First-principles data

HSE06 hybrid DFT run on Mg2PbMnO6 in No. 146 finished: magnetization M = 0.30 Bohr magnetons per atom
vdW-DF-cx run on CoCuAl in No. 11 finished: magnetization M = 0.45 Bohr magnetons per atom
DFT (PBEsol) run on RhNiCu2 in No. 166, (11-20) face, film thickness 7.7 Å finished: magnetization M = 0.17 Bohr magnetons per atom
DFT (PBEsol) run on Pt5Ni7 in No. 12, (001) face, film thickness 11.0 Å finished: magnetization M = 0.55 Bohr magnetons per atom
revTPSS run on Ti3Mo in No. 225 finished: magnetization M = 0.57 Bohr magnetons per atom
r2SCAN meta-GGA run on CoPt2Ni2 in No. 160, (11-20) face, film thickness 9.2 Å finished: magnetization M = 0.90 Bohr magnetons per atom
vdW-DF2 run on PdNi5 in No. 164, (10-10) face, film thickness 4.4 Å finished: magnetization M = 0.66 Bohr magnetons per atom
HSE06 hybrid DFT run on Ba2Mn3As2O2 in No. 139, (100) face, film thickness 5.9 Å (remark: not the ground state) finished: magnetization M = 1.37 Bohr magnetons per atom
r2SCAN meta-GGA run on Pt8CoAuZn6 in No. 65 finished: magnetization M = 0.15 Bohr magnetons per atom
rev-vdW-DF2 run on V2TaMoS8 in No. 44 finished: magnetization M = 0.14 Bohr magnetons per atom
DFT-LDA run on MnAsSe2S2 in No. 2 finished: magnetization M = 0.36 Bohr magnetons per atom
WC run on ScCo in Pm-3m finished: magnetization M = 0.05 Bohr magnetons per atom
r2SCAN meta-GGA run on Nb4V2C3, (10-10) film, about 9 Å thick ({11-20} on the underlying hexagonal axes), with W for the outermost Nb finished: magnetization M = 0.20 Bohr magnetons per atom
r2SCAN meta-GGA run on MnFe2PtNi2 in No. 99, (110) face, film thickness 7.4 Å (remark: not the ground state) finished: magnetization M = 1.98 Bohr magnetons per atom
HSE06+D3(BJ) run on TiV2Se6 in No. 12, two-dimensional structure, 2-layer (remark: doubtful: the cells may be in different spin or electronic states, so their differences needn't come from the stated change) finished: magnetization M = 0.29 Bohr magnetons per atom
DFT-LDA run on Co2Cu2Al in No. 139, (101) face, film thickness 8.2 Å finished: magnetization M = 0.38 Bohr magnetons per atom